r2SCAN with a full core hole run on InGaZnO4 (amorphous, low density, 4.75 g/cm³), O atom (of a hydroxyl; neighbours Ga at 1.97 Å (which has 4 O), In at 2.14 Å (5 O), Zn at 2.47 Å (4 O); H at 0.981 Å; 0.98 Å from the defect) at interstitial H (charge +1; as a hydroxyl; nearest metals Ga at 2.4 Å, In at 2.7 Å, Zn at 2.9 Å, In at 2.9 Å and Zn at 3.2 Å), smeared by 1 eV, energy axis anchored to the peak position measured for ZnO (remark: not checked against measurements; a learned potential made the glass) finished: height of the only peak in the O K-edge absorption cross-section = 1.99 Mb
r2SCAN with half a core hole run on amorphous phase of In-Ga-Zn-O with 2:1:3 cation stoichiometry, O atom (neighbours Zn at 2.08 Å (which has 4 O), In at 2.11 Å (4 O), In at 2.11 Å (5 O), In at 2.35 Å (6 O); 1.98 Å from the defect) at an O vacancy (charge +2; the missing O was bonded to 2 In and 2 Zn; nearest metals Zn at 2.1 Å, In at 2.3 Å, In at 2.3 Å, Zn at 2.4 Å and Zn at 3.5 Å), smeared by 1 eV, energy axis anchored to the peak position measured for ZnO (remark: not checked against measurements; a learned potential made the glass) finished: X-ray absorption cross-section σ at O K-edge peak 1 of 4 = 0.93 Mb, O K-edge absorption cross section at the 2nd of 4 peaks = 0.89 Mb, photoabsorption cross-section σ at the 3rd of 4 O K-edge peaks = 0.73 Mb, absolute height of the 4th of 4 oxygen K-edge XAS peaks = 0.63 Mb
r2SCAN with a full core hole run on amorphous indium-zinc oxide (1:5 In:Zn), O atom (neighbours Zn at 2.02 Å (which has 4 O), Zn at 2.04 Å (5 O), Zn at 2.05 Å (4 O), In at 2.20 Å (6 O), Zn at 2.28 Å (5 O)), defect-free quenched configuration #5, spectral broadening 1 eV, measured ZnO peak used as the energy calibration standard (remark: not checked against measurements; a learned potential made the glass) finished: X-ray absorption cross-section σ at O K-edge peak 1 of 2 = 1.06 Mb, O K-edge absorption cross section at the 2nd of 2 peaks = 1.18 Mb
r2SCAN with a full core hole run on amorphous indium-zinc oxide (2:1 In:Zn), O atom (neighbours In at 2.17 Å (which has 6 O), In at 2.20 Å (3 O), In at 2.23 Å (6 O), In at 2.34 Å (6 O); 3.5 Å from the defect) at an O vacancy (charge 0; the missing O was bonded to 3 In; nearest metals In at 1.7 Å, In at 1.8 Å, In at 2.8 Å, In at 3.3 Å and In at 3.7 Å), smeared by 1 eV, energy axis anchored to the peak position measured for ZnO (remark: not checked against measurements; a learned potential made the glass) finished: X-ray absorption cross-section σ at O K-edge peak 1 of 3 = 0.81 Mb, O K-edge absorption cross section at the 2nd of 3 peaks = 0.90 Mb, photoabsorption cross-section σ at the 3rd of 3 O K-edge peaks = 0.82 Mb
r2SCAN with a full core hole run on amorphous gallium-zinc oxide (5:1 Ga:Zn), O atom (neighbours Ga at 1.80 Å (which has 4 O), Ga at 1.86 Å (6 O), Ga at 2.33 Å (5 O); 3.69 Å from the defect) at an O vacancy (charge 0; the missing O was bonded to 3 Ga; nearest metals Ga at 1.3 Å, Ga at 1.4 Å, Ga at 3.0 Å, Ga at 3.2 Å and Ga at 3.5 Å), smeared by 1 eV, energy axis anchored to the peak position measured for ZnO (remark: not checked against measurements; a learned potential made the glass; includes a lasting rearrangement of the glass) finished: X-ray absorption cross-section σ at O K-edge peak 1 of 2 = 0.91 Mb, O K-edge absorption cross section at the 2nd of 2 peaks = 0.77 Mb
r2SCAN with half a core hole run on amorphous gallium-zinc oxide (1:5 Ga:Zn), O atom (neighbours Ga at 1.85 Å (which has 4 O), Zn at 1.91 Å (4 O), Zn at 1.93 Å (4 O)), defect-free quenched configuration #2, spectral broadening 1 eV, measured ZnO peak used as the energy calibration standard (remark: not checked against measurements; a learned potential made the glass) finished: X-ray absorption cross-section σ at O K-edge peak 1 of 3 = 0.89 Mb, O K-edge absorption cross section at the 2nd of 3 peaks = 1.32 Mb, photoabsorption cross-section σ at the 3rd of 3 O K-edge peaks = 0.60 Mb
r2SCAN with half a core hole run on amorphous In-Zn oxide (In:Zn = 1:3), O atom (neighbours Zn at 1.91 Å (which has 4 O), Zn at 1.91 Å (4 O), In at 2.05 Å (6 O)), defect-free, quenched sample 6, 1 eV broadening, energy scale calibrated to ZnO's measured peak (remark: not checked against measurements; a learned potential made the glass) finished: X-ray absorption cross-section σ at O K-edge peak 1 of 2 = 0.68 Mb, O K-edge absorption cross section at the 2nd of 2 peaks = 1.03 Mb
r2SCAN with a full core hole run on amorphous indium-zinc oxide (5:1 In:Zn), O atom (neighbours In at 2.14 Å (which has 4 O), In at 2.21 Å (6 O), Zn at 2.28 Å (4 O), In at 2.33 Å (5 O)), quenched structure 7 without defects, reorganized into a lower-energy form, spectrum broadened by 1 eV, energy scale aligned using the measured ZnO peak (remark: not checked against measurements; a learned potential made the glass) finished: X-ray absorption cross-section σ at O K-edge peak 1 of 3 = 1.02 Mb, O K-edge absorption cross section at the 2nd of 3 peaks = 0.68 Mb, photoabsorption cross-section σ at the 3rd of 3 O K-edge peaks = 0.51 Mb
r2SCAN with half a core hole run on amorphous In-Ga-Zn oxide (In:Ga:Zn = 3:2:1), O atom (neighbours Zn at 1.94 Å (which has 4 O), In at 2.09 Å (5 O), In at 2.10 Å (5 O)), defect-free, quenched sample 2, 1 eV broadening, energy scale calibrated to ZnO's measured peak (remark: not checked against measurements; a learned potential made the glass) finished: X-ray absorption cross-section σ at O K-edge peak 1 of 4 = 1.02 Mb, O K-edge absorption cross section at the 2nd of 4 peaks = 0.81 Mb, photoabsorption cross-section σ at the 3rd of 4 O K-edge peaks = 0.71 Mb, absolute height of the 4th of 4 oxygen K-edge XAS peaks = 0.43 Mb
r2SCAN with a full core hole run on amorphous In-Ga oxide (In:Ga = 1:5), O atom (of a hydroxyl; neighbours Ga at 1.93 Å (which has 4 O), Ga at 2.03 Å (5 O), In at 2.46 Å (6 O); H at 0.997 Å; 1.0 Å from the defect) at interstitial H (charge +1; as a hydroxyl; nearest metals Ga at 2.5 Å, In at 2.6 Å, Ga at 2.6 Å, Ga at 2.7 Å and In at 2.8 Å), 1 eV broadening, energy scale calibrated to ZnO's measured peak (remark: not checked against measurements; a learned potential made the glass) finished: X-ray absorption cross-section σ at O K-edge peak 1 of 2 = 1.06 Mb, O K-edge absorption cross section at the 2nd of 2 peaks = 1.48 Mb
LAK with a full core hole on r2SCAN geometries run on amorphous indium-gallium oxide (1:1 In:Ga), O atom (neighbours Ga at 1.87 Å (which has 4 O), In at 2.00 Å (4 O), In at 2.25 Å (5 O); 2.16 Å from the defect) at an O vacancy (charge +2; the missing O was bonded to 3 In and 1 Ga; nearest metals In at 2.3 Å, Ga at 2.4 Å, In at 2.6 Å, In at 2.8 Å and In at 3.8 Å), smeared by 1 eV, energy axis anchored to the peak position measured for ZnO (remark: not checked against measurements; a learned potential made the glass) finished: X-ray absorption cross-section σ at O K-edge peak 1 of 5 = 0.34 Mb, O K-edge absorption cross section at the 2nd of 5 peaks = 0.85 Mb, photoabsorption cross-section σ at the 3rd of 5 O K-edge peaks = 0.91 Mb, absolute height of the 4th of 5 oxygen K-edge XAS peaks = 0.65 Mb, absolute height of the 5th of 5 oxygen K-edge XAS peaks = 0.36 Mb
LAK with a full core hole on r2SCAN geometries run on amorphous Ga-Zn oxide (Ga:Zn = 1:2), O atom (neighbours Zn at 1.90 Å (which has 4 O), Zn at 1.90 Å (4 O), Zn at 1.91 Å (4 O)), defect-free, quenched sample 3, 1 eV broadening, energy scale calibrated to ZnO's measured peak (remark: not checked against measurements; a learned potential made the glass) finished: X-ray absorption cross-section σ at O K-edge peak 1 of 3 = 0.80 Mb, O K-edge absorption cross section at the 2nd of 3 peaks = 0.87 Mb, photoabsorption cross-section σ at the 3rd of 3 O K-edge peaks = 0.48 Mb
LAK with a full core hole on r2SCAN geometries run on amorphous gallium-zinc oxide (1:1 Ga:Zn), O atom (neighbours Ga at 1.83 Å (which has 4 O), Ga at 1.90 Å (4 O), Ga at 1.93 Å (5 O)), defect-free quenched configuration #7, spectral broadening 1 eV, measured ZnO peak used as the energy calibration standard (remark: not checked against measurements; a learned potential made the glass) finished: X-ray absorption cross-section σ at O K-edge peak 1 of 3 = 1.10 Mb, O K-edge absorption cross section at the 2nd of 3 peaks = 1.16 Mb, photoabsorption cross-section σ at the 3rd of 3 O K-edge peaks = 0.68 Mb